Simulation summary

We ran r2SCAN on Al2 Sc1 Si1 in I-4m2, #119 and found that its length of lattice vector a is 3.888 angstrom and its lattice constant c is 8.668 angstrom.
We ran r2SCAN on Al1 Ga1 O2 Sc6 in Fmmm, #69 and found that its bulk modulus B is 98 GPa.